First-principles data

TaVPt8 [Cmmm] was studied in HSE, where its mean atomic volume equals 15 Å³/atom.

RuPt [#51] (lattice parameters set to FePt values) was studied in HSE, where its N(E) within ~0.4 eV of E_F equals 1.125 states/eV per atom.

Rb6O2ClBr [Cmmm] was studied in DD-PBE0, where its computed band gap E_g equals 3.0 eV.

Within GGA-PBEsol, MnCoIn [#107] is found to have a Hill-averaged Poisson ratio of 0.297, a longitudinal sound speed in the polycrystalline material of 4.831 km s⁻¹, a shear sound speed (polycrystalline) of 2.595 km s⁻¹ and a θ_D from elastic constants of 353.8 K.